First-principles data

[RPBE//rev-vdW-DF2] I loss from TiI₄* to give TiI₃* and I* on Si-terminated C49-TiSi₂(021) (a axis shortest, b axis longest) (remark: the surface itself rearranges; the saddle has no imaginary mode on a rigid slab; it probably has a faster way to split): activation energy (E_a) relative to the adsorbed reactant state = 0.06 eV
[r2SCAN-D4//rev-vdW-DF2] solid Pb(C6H12NS2)2 (C6H12NS2 has SMILES CCN(C(=S)[S-])C(C)C), C2/c phase, molecular solid, 2 formula units in each primitive cell (remark: the same calculation in rev-vdW-DF2 missed its lab check on differences between like compounds): electronic energy change on sublimation (no vibrational terms) = 155.0 kJ mol⁻¹, approximate solid-to-gas enthalpy change at 298 K (static energy change − 2RT) = 150.1 kJ mol⁻¹, D4 contribution to ΔE_sub (static) = 89.3 kJ mol⁻¹
[transition-state theory on rev-vdW-DF2//r2SCAN+rVV10] bare TiN(100), reaction Mo(PhEt)2 → Mo(PhEt)* + PhEt* (Mo(PhEt)2 = bis(ethylbenzene)molybdenum) at a full inhibitor layer of acetic acid (bound by AcOH → C2H3O2* + ½ H2; 5.6 per nm²), less one molecule per cell,, 1.78 nm² cell, gas at 10 Pa (remark: not checked against measurements; a by-product's leaving isn't counted; a spectator ligand has slipped on or left its metal; from a constrained structure, not a true saddle; with estimated vibrations): log₁₀ of the net reaction rate per surface site (s⁻¹) at 150 °C, side reactions ignored = -26.1, log₁₀ of the net reaction rate per surface site (s⁻¹) at 250 °C, side reactions ignored = -21.4, log₁₀ of the net reaction rate per surface site (s⁻¹) at 350 °C, side reactions ignored = -18.3
[B2GP-PLYP-D3(BJ)//ωB97X-D3(BJ)] F-atom loss on electron ionization of gaseous RuOF₃ (products: RuOF₂⁺ + F + 2 e⁻) (remark: not checked against measurements; a ground state's spin is unsure): 0 K thermochemical threshold energy = 13.78 eV
[r2SCAN+rVV10//rev-vdW-DF2] elementary step CH₃C(O)CC(CH₃)O* + O* → CH₃C(O)CC(CH₂)O* + OH* on Ir(211) (remark: not checked against measurements): reaction energy at infinite separation of the adsorbed species = -0.01 eV
[HSE06 ΔSCF on r2SCAN+rVV10 geometries] hydroxylated α-Al₂O₃(0001) (15.3 bridging OH/nm²), Al atom (in CH3AlCl; bonded to C and Cl, and to 3 O of the surface) of the adsorbed product of the step O-H* + AlMe2Cl → O-AlMeCl* + CH4, at a coverage of 0.73/nm² (remark: its lab check passed, but had no case like this; the product may have lower forms): ΔBE(Al 2p3/2) vs. the substrate peak = 0.32 eV
[PW6B95-D3(BJ)//ωB97X-D3(BJ)] reaction of CuI with HCOOH to form Cu(HCOO) and HI in the gas phase (remark: the same calculation in ωB97M-V missed its lab check on transition metals' reaction enthalpies): enthalpy change of the reaction at 298 K = 87.2 kJ mol⁻¹
[DD-PBE0] Cl on O's site in amorphous In-Zn oxide (In:Zn = 2:1), at an O site originally bonded to In at 2.11 Å, In at 2.14 Å, In at 2.16 Å, Zn at 2.39 Å (remark: a learned potential made the glass; not checked against measurements; one site in one model; includes a lasting rearrangement of the glass): E_CBM - E(−1/+1) = -0.44 eV